DFT results

Task: estimate the r²SCAN+rVV10 result for NO adsorbed on a freestanding MoS₂ monolayer with one S vacancy per 16 top-layer S sites (not dissociated, surface concentration 0.72E14 cm-2).
Answer: shortest bond from adsorbate N to surface Mo 2.13 Å and largest change in N-O bond length on adsorption 0.100 Å

Q: What does rev-vdW-DF2 give for Mo(321) with adsorbed NCCN?
A: The shortest bond from adsorbate N to surface Mo is 2.07 Å, the shortest bond from adsorbate C to surface Mo is 2.07 Å, the longest N-C bond length within the adsorbate is 1.38 Å and the C-C bond length within the adsorbate is 1.54 Å.

Task: estimate the vdW-DF2 result for (3-aminopropyl)triethoxysilane adsorbed on bare β-Mo2N(001) (not dissociated, surface concentration 0.69E14 cm-2) (remark: the surface is metastable, as it has a lower form).
Answer: shortest bond from adsorbate N to surface Mo 2.35 Å

Task: estimate the rev-vdW-DF2 result for Mo(CH3C(CH2)(CH3)N) adsorbed on Si-terminated Mo3Si(110).
Answer: shortest bond from adsorbate N to surface Mo 2.17 Å, C-H bond length within the adsorbate 1.15 Å, longest C-C bond length within the adsorbate 1.56 Å, Mo-N bond length within the adsorbate 2.12 Å and C-N bond length within the adsorbate 1.50 Å

Q: What does rev-vdW-DF2 give for a SiN(CH₃)₂ surface species on tetragonal MoSi₂(110) with Mo and Si in the outermost layer?
A: The shortest bond from adsorbate N to surface Mo is 2.28 Å, the shortest bond from adsorbate Si to surface Si is 2.33 Å, the shortest bond from adsorbate Si to surface Mo is 2.80 Å, the C-N bond length within the adsorbate is 1.48 Å and the N-Si bond length within the adsorbate is 1.89 Å.

Q: What does r²SCAN+rVV10 give for BuNH2 adsorbed on bare α-MoO3(010) (not dissociated, surface concentration 0.77E14 cm-2)?
A: The shortest bond from adsorbate N to surface Mo is 2.29 Å, the shortest hydrogen bond (N-H···O, from the adsorbate's H to the acceptor) is 2.18 Å and the largest change in C-N bond length on adsorption is 0.027 Å.